Simulation summary

When Se6 Sn1 Te4 Ti4 in #156 (with the lattice vectors of Hf4SnSe6Te4) is calculated with r2SCAN, the density of states within about 0.4 eV of the Fermi level is 0.521 states/eV per atom.
We ran r2SCAN on Br2 Cl1 Cs2 I1 Sn1 in #6 and found that its volume is 47.0 Å³/atom.
When Po2 Rb2 Zn1 in #72 is calculated with PET-MAD-S 1.6 (machine-learned potential), the formation energy is -0.89 eV/atom.
When As2 B4 In1 P3 in #160 is calculated with HSE06, the computed band gap is 0.00 eV.
We ran OFR2 on Hf1 N1 Sc1 in #187 (at a pressure of 5 GPa) and found that its volume is 14.7 Å³/atom.
When Pd4 Ta1 V3 in #25 is calculated with MS0, the density of states within about 0.2 eV of the Fermi level is 0.728 states/eV per atom.
We ran TASK on Cu5 Pd3 Ru1 in #44 and found that its net magnetic moment is 0.32 μB/atom.
When Te1 Zr7 in #225 is calculated with r2SCAN, the density of states within about 0.2 eV of the Fermi level is 1.073 states/eV per atom.
When Ag1 C1 Mn1 Sc2 in #123 is calculated with r2SCAN (remark: not the ground state; doubtful; without LO-TO splitting), the highest zone-center phonon frequency is 622 cm-1.
When B4 Hf3 in #71 (at a pressure of 15 GPa) is calculated with v2-sregTM (remark: doubtful: the average over energy may be far from the value at the Fermi level itself, and can even change the other way), the density of states within about 0.2 eV of the Fermi level is 0.362 states/eV per atom.
When Fe4 Hf1 Zr1 in #216 is calculated with optB88-vdW (remark: doubtful: it includes the strain energy of another functional's geometry), the formation energy is -0.31 eV/atom.
We ran rev-vdW-DF2 on Ge3 S3 Se2 Te1 in #156 and found that its volume is 22.0 Å³/atom.
We ran r2SCAN on Nb4 W1 in #87 and found that its density of states within about 0.2 eV of the Fermi level is 1.134 states/eV per atom.
We ran r2SCAN on Fe2 N3 Na1 Sr2 in #9 (with the lattice vectors of NaBa2Fe2N3) and found that its net magnetic moment is 0.00 μB/atom.
When Co5 Pd1 Ti6 in #71 is calculated with PBEsol, the density of states within about 0.4 eV of the Fermi level is 1.229 states/eV per atom, the spin polarisation near the Fermi level is 6.15 % and the largest spin moment on one atom is 0.731 μB.
When Ag2 Ta3 in #139 (with the lattice vectors of Ta3Cu2) is calculated with r2SCAN, the computed band gap is 0.00 eV.
When ZrVS3Se in Pm is calculated with rVV10, the volume is 21.2 Å³/atom.
We ran r2SCAN on La2 N2 Se2 Ti1 in #139 and found that its formation energy is -2.06 eV/atom.
We ran r2SCAN on Ta2Ti3C2N3 in P3m1 and found that its formation energy is -1.03 eV/atom.
We ran HISS on LuNiSi in I41md (on the lattice of CeNiSi) and found that its computed band gap is 0.00 eV.
We ran r2SCAN on Ni2AuZn in P4/mmm (at 7.5 GPa) and found that its volume is 12.3 Å³/atom.
We ran HSE06 on Ti2Co3NiSiGe3 in P1 (+2% uniaxial strain along [100]) and found that its density of states within about 0.2 eV of the Fermi level is 0.426 states/eV per atom, its energy relative to the unstrained cell is 4.006 meV/atom and its uniaxial stress, positive in tension is 4.491 GPa.
We ran HSE06 on Ca4MgIn3 in R-3m and found that its density of states within about 0.2 eV of the Fermi level is 0.346 states/eV per atom.
We ran PBEsol on Pd2In in C2/m and found that its volume is 16.1 Å³/atom.
When CuMo8 in I4/mmm (+1.5% uniaxial strain along [110]) is calculated with HSE06, the volume is 15.2 Å³/atom.
We ran MS-PBEl on B1 Mg2 Pt4 in #65 (-3% isotropic strain within the (001) plane) and found that its density of states within about 0.2 eV of the Fermi level is 0.301 states/eV per atom.
When BaSrCrSnO6 in F-43m (-3% biaxial strain in the (001) plane) is calculated with MACE-MPA-0 (machine-learned potential), the energy relative to the unstrained cell is 14.09 meV/atom and the mean in-plane stress, positive in tension is -7.590 GPa.
When Hf1 Se6 Zr2 in #163 (-1% isotropic strain within the (0001) plane) is calculated with GLLB-SC, the mean electron effective mass is 0.49 m_e.
When Ag1 Sb1 Se2 Zn1 in #11 is calculated with HSE06 (remark: doubtful: it includes the strain energy of another functional's geometry), the formation energy is -0.08 eV/atom.
We ran r2SCAN on Sc3P2Bi in P63/mmc (-4.5% uniaxial strain along [0001]) and found that its mean transverse strain is 1.647 %.
We ran PET-OMat-S (machine-learned potential) on Cu6 Ni1 Ru1 in #123 and found that its lowest optical phonon at the zone centre (negative if imaginary) is 108.0 cm⁻¹.
When Co4 Ni1 Pt3 in #71 is calculated with SevenNet-l3i5 (machine-learned potential), the lowest optical phonon at the zone centre (negative if imaginary) is 74.17 cm⁻¹.